HSE06 predicts that Mg incorporated on the Zn sublattice in tetragonal ZnV$_{2}$O$_{4}$ (1 in every 4 substituted) (remark: not the ground state) has a mean density of states in a window of roughly ±0.4 eV centred on E$_{F}$ of 0.000 states/eV per atom, a net spin magnetic moment per cell of 16 Bohr magnetons and a maximum site-projected spin moment of 1.663 Bohr magnetons.
HSE06 predicts that orthorhombic Fe$_{3}$InSnPb in Amm2, orthorhombic has a mean density of states in a window of roughly ±0.4 eV centred on E$_{F}$ of 0.363 states/eV per atom, a near-E$_{F}$ spin polarization of -18.40 %, a maximum site-projected spin moment of 3.045 Bohr magnetons and an excess enthalpy over a mechanical mixture of P6/mmm Fe$_{3}$InSn$_{2}$ and P6/mmm Fe$_{3}$InPb$_{2}$ of 5.457 meV per atom.
HSE06 predicts that Tl incorporated on the Al sublattice in trigonal SrInAlGe$_{2}$ in P3m1, trigonal (1 in every 9 substituted) has a mean density of states in a window of roughly ±0.4 eV centred on E$_{F}$ of 0.093 states/eV per atom.
PBEsol gives trigonal LaIrSbO$_{6}$ in P312, trigonal a mean density of states in a window of roughly ±0.4 eV centred on E$_{F}$ of 0.477 states/eV per atom, a near-E$_{F}$ spin polarization of -39.83 % and a maximum site-projected spin moment of 0.509 Bohr magnetons.
LDA gives Ta incorporated on the Nb sublattice in a sheet of NbAsSe$_{5}$ (1 in every 4 substituted) a mean density of states in a window of roughly ±0.4 eV centred on E$_{F}$ of 0.352 states/eV per atom.
vdW-DF2 predicts that a neutral Sn antisite on the Ca site (site 2 of 2) in tetragonal Ca$_{3}$LaSn$_{12}$ in P4/mmm, tetragonal (supercell size: 32 atoms) has a mean density of states in a window of roughly ±0.4 eV centred on E$_{F}$ of 0.478 states/eV per atom.
PBEsol+SOC predicts that B2 PdCu in Pm-3m (remark: doubtful: the average over energy may be far from the value at the Fermi level itself, and can even change the other way) has a mean density of states in a window of roughly ±0.4 eV centred on E$_{F}$ of 1.150 states/eV per atom.
TM predicts that a neutral Pt antisite on the Nb site in tetragonal Nb$_{2}$Pt$_{9}$Au in P4/mmm, tetragonal (supercell size: 24 atoms) has a mean density of states in a window of roughly ±0.4 eV centred on E$_{F}$ of 0.856 states/eV per atom.